vacancy-compensated La-doped Pca2₁ Hf0.25Zr0.75O2, La on 12.5% of cation sites and vacancies on 3.12% of O sites, stress-free, one quasi-random Zr21Hf7La4O62 cell, single domain, axis 1 the long one and 3 along the polarization as counted from fluorite; DFT-LDA (remark: not checked against measurements; the polar phase is strongly distorted); piezoelectric stress coefficient e33 -0.40 C/m2; piezoelectric stress coefficient e31 0.59 C/m2; piezoelectric stress coefficient e32 -0.50 C/m2; piezoelectric stress coefficient e15 0.23 C/m2; piezoelectric stress coefficient e24 0.80 C/m2
wurtzite-type ZnO with lithium substituted on 8.33% and yttrium on 8.33% of the cation sites, stress-free, one quasi-random Zn40Li4Y4O48 cell, single domain; DFT-LDA (remark: not checked against measurements); piezoelectric stress coefficient e33 1.61 C/m2; piezoelectric stress coefficient e31 -0.73 C/m2; piezoelectric stress coefficient e15 -0.56 C/m2; e31,f -1.70 C/m2